First-principles data

Compound, Symmetry, System, Functional, Result
Ti8O13, R-3, -, derived from Berry phases for the Born charges (r2SCAN+U), largest principal value of Z*(Ti) 6.69 e
CdZnTeSe(01-18) surface, R3m, -, r2SCAN+rVV10, surface energy 0.46 J/m^2
Zn4Si, R-3m, -, "r2SCAN, from the Fermi surface", average plasma frequency 9.39 eV
calcium metavanadate, Pmn21, -, HSE06 hybrid DFT, computed E_g (direct) 2.24 eV; crystallographic density D_x 3.37 g/cm^3; formation energy with respect to competing phases 144 meV atom⁻¹
Li3Cu12Si4, I-43d, -, r2SCAN meta-GGA, "spin polarization of the current (negative for minority spin) 0.00 %; lowest plasma frequency ω_p along any direction 3.78 eV; maximum directional plasma frequency ω_p,max 3.78 eV; ρ_0λ 19.4 10⁻¹⁶ Ω m²; ρ × λ (best axis) 19.4 10⁻¹⁶ Ω m²; resistivity times electron mean free path along the axis where the product is largest 19.4 10⁻¹⁶ Ω m²"
IrTe2, Pnnm, -, vdW-DF-cx, E_f -0.18 eV/atom
chalcopyrite magnesium silicon nitride, -, "bands: hse06, direction: fastest, kelvin: 600, field: 100, length: 50", ensemble Monte Carlo (on r2SCAN's valleys corrected by HSE06), "electron v_d,max (600 K) 2.10 10⁷ cm/s; field required for 90% of maximum electron velocity at 600 K 440 kV/cm; electron drift velocity reduction from E_peak to 2E_peak (T = 600 K) 19 %; electron drift velocity v_d (E = 100 kV/cm, T = 600 K) 0.71 10⁷ cm/s; average carrier energy for electrons at 600 K under a 100 kV/cm applied field 0.088 eV; average electron transit velocity for the first 50 nm traveled in a 100 kV/cm field at 600 K 0.67 10⁷ cm/s"
PbSb2S4, Pnma, -, r2SCAN meta-GGA, E_f -0.36 eV/atom